* Ti₂IrNiCu₂Al₂ (P4̄m2), neutral nickel antisite on the copper site (site 2 of 2), 32-atom cell: r2SCAN meta-GGA average outward displacement of the defect's nearest neighbors -0.011 Å, largest host-atom relaxation distance 0.042 Å
* Ba₂ZnSn (P2₁/m): PET-OMat-S (machine-learned potential) (remark: without LO-TO splitting) highest-frequency Γ mode without LO–TO splitting 108 cm⁻¹
* NbMoO₄ (I4̄m2), neutral vacant molybdenum site, 30-atom cell: HSE06 hybrid DFT (remark: doubtful: the run may have ended in a false, metastable or unconverged electronic or spin state) density of states within about 0.4 eV of the Fermi energy 0.272 states/eV per atom
* TiFePt₂ (P4/mmm), ruthenium atom occupying an iron lattice site, 1 in 8: optB88-vdW (remark: doubtful) density of states within about 0.4 eV of the Fermi energy 0.579 states/eV per atom, spin polarization ratio near the Fermi energy -68.10 %, cell spin magnetic moment 14.8 μB, maximum spin magnetic moment on a single atom 2.505 μB
* NiSnBi (R-3m), (11-20) surface, 8.5 Å film: DFT (PBEsol) surface energy 0.82 J/m2
* Y2RhAl4Ge2 (I4/mmm), (100) surface, 8.3 Å film: WC (remark: doubtful: it includes the strain energy of another functional's geometry) surface energy 1.49 J/m2
* InSeO₃F (010) surface (P1̄), 12.4 Å film: DFT (PBEsol) E_vac − E_VBM 6.98 eV
* Mg₈AuAl₂ (Immm): r²SCAN+rVV10 density of states within about 0.4 eV of the Fermi energy 0.312 states/eV per atom
* In₂AlGaS₃Se, two-dimensional (2D) nanosheet: TPSS (remark: doubtful) CBM depth below vacuum 4.10 eV
* LuPtAs (P6₃/mmc): optB88-vdW density of states within about 0.4 eV of the Fermi energy 0.265 states/eV per atom
* LaZnSbS (R3̄m), calcium atom occupying a lanthanum lattice site, 1 in 8: DFT (PBEsol) computed ε(lowest unoccupied) − ε(highest occupied) 0.000 eV
* YAlN₂ (010) surface (Pna2₁), 7.0 Å film: DFT (PBEsol) surface energy 1.53 J/m2